hybrid DFT (HSE06) run on CGe6Si5 (P3m1), +1.5% strain applied along the [0001] axis finished: calculated band gap = 0.00 eV
hybrid DFT (HSE06) run on PbYZn (P63/mmc), (11-20) biaxial strain, ε_∥ = -2.25%, ε_⊥ = 0 finished: calculated band gap = 0.00 eV
hybrid DFT (HSE06) run on RhBiSe (P213), at 6 GPa finished: calculated band gap = 0.77 eV
evGW0@r2SCAN run on Bi3Li4SbSr4 (I4mm), +0.75% strain applied along the [100] axis finished: calculated band gap = 1.40 eV
optB88-vdW run on C5N4 (R3c) finished: calculated band gap = 5.16 eV
DFT-PBEsol run on Ge3Mo4Sn (Amm2), at p = 1 GPa finished: calculated band gap = 0.00 eV
LAK run on La3CuHfSe7 (P63) finished: calculated band gap = 2.19 eV
hybrid DFT (HSE06) run on La2MgO6Si (R-3), ε_biax = -2.4% in the (0001) plane finished: calculated band gap = 5.32 eV
DFT (LDA) run on Pd3Ru (Pm-3m), fixed FePd3 cell finished: calculated band gap = 0.00 eV
HSEsol run on CdMnSn (P4/nmm) (remark: not the ground state) finished: calculated band gap = 0.00 eV
SCAN run on HfInRuSc (P4mm) finished: calculated band gap = 0.00 eV
SG4 run on C8H8N4O2 (P21/c), at p = 1.5 GPa finished: calculated band gap = 4.32 eV
hybrid DFT (HSE06) run on CuP3PbSi (Cm) finished: calculated band gap = 0.00 eV
hybrid DFT (HSE06) run on AsB7N3P3 (Imm2), +0.8% strain applied along the [001] axis finished: calculated band gap = 1.22 eV
WC run on VC (Cmcm) finished: calculated band gap = 0.00 eV [expt.: VC (NaCl type, Fm-3m): band gap = 0 eV (a metal, no gap)]
WC run on NbPS2Sr (P4/mmm) finished: calculated band gap = 0.00 eV
hybrid DFT (HSE06) run on paramontroseite O2V (Pnma), +2% strain applied along the [001] axis (remark: doubtful) finished: calculated band gap = 0.81 eV [expt.: unstrained O2V (P21/c): band gap = 0.7 eV (300 K)]
hybrid DFT (HSE06) run on C2SiTi (R3m), ordered, space group R3m, 50% unlike pairs finished: calculated band gap = 2.10 eV
hybrid DFT (HSE06) run on Ga2MgO4 (Pnma), applied [100]–[010] shear of +1.12% finished: calculated band gap = 4.83 eV
DFT (r2SCAN) run on CoNi5S8 (F-43m), +0.8% strain applied along the [110] axis finished: calculated band gap = 0.00 eV
evGW0@r2SCAN run on Ag3AuCd2O8 (P-1) finished: calculated band gap = 2.20 eV
RS-DDH run on IKNiO6 (P312), +2.4% strain applied along the [0001] axis finished: calculated band gap = 3.61 eV
DFT (LDA) run on CuIr2Zr3 (Cmmm) finished: calculated band gap = 0.00 eV
hybrid DFT (HSE06) run on RuTa (P4/mmm), ε_biax = -1% in the (100) plane finished: calculated band gap = 0.00 eV
DFT (r2SCAN) run on HgPbTe2 (C2/m), (010) biaxial strain, ε_∥ = -2.4%, ε_⊥ = 0 finished: calculated band gap = 0.00 eV
rev-vdW-DF2 run on Sn3S4Te2 (P3m1), +2% biaxial strain in the (0001) plane, other dimensions held finished: calculated band gap = 0.00 eV
hybrid DFT (HSE06) run on BaO3Si (R-3m) finished: calculated band gap = 5.40 eV
hybrid DFT (HSE06) run on HfZr2Ni4Ge4 (Immm), +1% uniaxial strain along [100], other dimensions held finished: calculated band gap = 0.00 eV
hybrid DFT (HSE06) run on MoPt2Se6 (C2/m) finished: calculated band gap = 0.00 eV
DFT (r2SCAN) run on OTi2 (P42/mnm), fixed Zr2O cell finished: calculated band gap = 0.00 eV
rev-vdW-DF2 run on MoS6SnTi (R3) finished: calculated band gap = 0.16 eV
MS-PBEl run on Ti5W4 (P-3m1) finished: calculated band gap = 0.00 eV